compound; space group; functional; remark; K0 [GPa]
HfTi2Ga; P4/mmm; DFT-PBEsol; -; 122
ordered Nb₀.₅Ta₀.₅Al₅; P312; DFT-PBEsol; -; 113
GaSbTeO6; P312; DFT (LDA); doubtful: it relaxed to a cell whose proportions differ from the given one's by over 8%; 64
TiNbFe; Imma; PET-OMat-S (machine-learned potential); -; 167
CoAl₃; Cmcm; EAM (force field); -; 96
Ta₃Te; Pm-3n; PET-OMAD-S (machine-learned potential); -; 185
SnHfSi2O8; Cmmm; DFT-PBEsol; -; 247
TaWMo₂Si₈; Pmmm; DFT-PBEsol; -; 215
Sr₂AuGa₃; P-6m2; DFT-PBEsol; -; 42
Hg₂MnZnS₂Se₂; P1; DFT-PBEsol; -; 57
HfZn₃; Pm-3m; DFT (LDA); -; 127
ordered ScZn₀.₇₅Mg₀.₂₅; R-3m; DFT-PBEsol; -; 73
Ir₂CuAl₄; R-3m; DFT-PBEsol; -; 171
ordered In₀.₇₅Ga₀.₂₅Sb; P-43m; BEEF-vdW; -; 35
In₃As₂; R-3m; PET-OMat-S (machine-learned potential); -; 43
LiIn3As2Te2; P-4m2; PET-OMat-S (machine-learned potential); -; 33
ordered Mo₀.₄W₀.₆N; P-6m2; PET-MAD-S 1.6 (machine-learned potential); -; 317
TiNb₃; P4/nmm; PET-MAD-S 1.6 (machine-learned potential); -; 112
ordered Sn₁.₂₅Si₀.₇₅Pb; P3m1; PET-MAD-S 1.6 (machine-learned potential); -; 42
ZrAgAl₂; P4/mmm; PET-OMAD-S (machine-learned potential); -; 105
Ti₂NbZn; Fm-3m; PET-OMat-S (machine-learned potential); -; 121
ordered AgIn₀.₅Ga₀.₅Se₂; I-42m; DFT-PBEsol; -; 57
Ti₄CoP; I422; PET-OMat-S (machine-learned potential); -; 136
Ga₆AsSb₅; P3m1; DFT-PBEsol; -; 54